With PW91, we obtain for Cu$_{3}$In$_{5}$Al (P3m1, trigonal) a density of states N(E) averaged over approximately E$_{F}$ ± 0.2 eV of 0.331 states/eV per atom.